Simulation summary

PdBa2Se (Cmcm) | r2SCAN+rVV10 | ⟨q_Bader⟩(Ba): 1.30 e | ⟨q_Bader⟩(Pd): -1.18 e | ⟨q_Bader⟩(Se): -1.43 e
PtCaSrBa2 (P4/mmm) | DFT (r2SCAN) | mean Ba Bader volume: 39.1 Å3 | mean Sr Bader volume: 67.7 Å3 | mean Ca Bader volume: 34.2 Å3 | mean Pt Bader volume: 50.1 Å3
Cu3Li4KF12 (Im-3) | DFT (r2SCAN) | color coordinate L*: 36 | CIE a*: -5 | color parameter b*: 6 | chroma in the CIE L*a*b* colour space: 8
Hf12In3Al (P4/mmm) | DFT (r2SCAN) | color coordinate L*: 81 | CIE a*: 2 | color parameter b*: 4 | chroma in the CIE L*a*b* colour space: 5
Ir2Mg3Ca4 (C2/m) | DFT (r2SCAN) | C44: 26.5 GPa | C55: 10.5 GPa | C66: 33.2 GPa | C15: -3.4 GPa | C25: -5.9 GPa | C35: 3.1 GPa
Co2CaSiP (I4mm) | DFT (r2SCAN) | mean Ca Bader volume: 12.0 Å3 | mean Co Bader volume: 13.0 Å3 | mean Si Bader volume: 15.3 Å3 | mean P Bader volume: 18.2 Å3
Bi2Ca4S (I41/acd) | r2SCAN+rVV10 | volume per atom: 31.5 Å3/atom
SnAl2O4 (Ama2) | DFT (r2SCAN) | valence-band separation E_v1 − E_v2: 0.04 eV
Al2MgSc3 (P4/mmm) | DFT (r2SCAN) | absolute value of eQV_zz/h at the aluminum nucleus: 2.02 MHz | Al NQR frequency ν_NQR (highest line): 0.606 MHz
C17H16N2 (I41) | hybrid DFT (HSE06) | calculated band gap E_g: 4.25 eV
CuLaSrTlO5 (P4mm) | DFT (r2SCAN) | shortest Cu–O distance: 1.89 Å | shortest Tl–O distance: 2.06 Å | shortest La–O distance: 2.51 Å | shortest Sr–O distance: 2.68 Å
Heusler InAu2Yb | DFT (r2SCAN) | interband ε_2 averaged over 800–2500 nm: 72
ScLiI4 (C2/m) | r2SCAN+rVV10 | electron band mass: 1.30 m_e
Ta2Be (I4/mcm) | DFT (r2SCAN) | volume per atom: 14.8 Å3/atom
SrMg2CrH8 (P-3m1) | DFT (r2SCAN) | V_zz(Sr): -2.33 ×10²¹ V/m² | EFG asymmetry (Sr): 0.00 | absolute value of eQV_zz/h at the strontium nucleus: 17.2 MHz | Sr NQR frequency ν_NQR (highest line): 2.86 MHz | V_zz(Mg): -0.90 ×10²¹ V/m² | EFG asymmetry (Mg): 0.00
PaAcSr2As4 (P2/m) | r2SCAN+rVV10 | electron effective mass at 3° from [101]: 0.36 m_e | electron effective mass along b: 0.43 m_e | electron effective mass at 3° from [10−1]: 1.9 m_e
Ga2NiY2 (C2/m) | DFT (r2SCAN) | C44: 44.9 GPa | C55: 47.3 GPa | C66: 38.4 GPa | C15: -11.8 GPa | C25: 14.5 GPa | C35: -4.1 GPa
Ag(NH3)CN (Pbcm) | r2SCAN + spin-orbit coupling | valence-band spin splitting Δ_v: 0.00 meV | valence-band spin-splitting coefficient α: 0.00 eV Å | CB spin splitting: 0.00 meV | SOC-induced spin-splitting parameter α (conduction band): 0.00 eV Å
chromium(III) sulfate (P21/c) | r2SCAN+U | calculated band gap E_g: 3.21 eV
Sr2La4Bi3O2 (I4/mmm) | r2SCAN+rVV10 | mean Sr Bader volume: 21.6 Å3 | mean La Bader volume: 24.1 Å3 | mean Bi Bader volume: 52.1 Å3 | mean O Bader volume: 15.4 Å3
HgCu2Br6 (C2/c) | r2SCAN+U+rVV10 | shortest Cu–Br distance: 2.37 Å | shortest Hg–Br distance: 2.60 Å
TlSbB2O6 (Cc) | DFT (r2SCAN) | electron effective mass m_e* along the c direction: 0.75 m_e | electron effective mass m* parallel to the reciprocal axis a*: 1.2 m_e | electron effective mass along b: 4.6 m_e
Cr2NbSi6 (C222) | DFT (r2SCAN) | shortest Cr–Si distance: 2.43 Å | distance between nearest silicon atoms: 2.43 Å | shortest Nb–Si distance: 2.56 Å
MgTiCo4 (F-43m) | DFT (r2SCAN) | interband ε_2 at 0.5 eV: 81 | interband ε_2 at 0.75 eV: 78 | interband ε_2 at 1 eV: 43 | interband ε_2 at 1.25 eV: 48 | interband ε_2 at 1.5 eV: 32 | interband ε_2 at 2 eV: 21